{"compound": "CsAuSe3", "space_group": "C2/c", "system": "(001) surface, 7.1 Å film", "method": "HISS+SOC", "calculated band-gap energy [eV]": 2.7}
{"compound": "BiAs3Se6", "space_group": "P2_1/m", "method": "LDA", "calculated band-gap energy [eV]": 0.5}
{"compound": "ordered Cs0.25K0.75AgF3", "space_group": "P422", "method": "LAK", "calculated band-gap energy [eV]": 0.0}
{"compound": "ordered SnSe0.5Te0.5", "space_group": "Pmm2", "method": "LDA", "calculated band-gap energy [eV]": 0.0}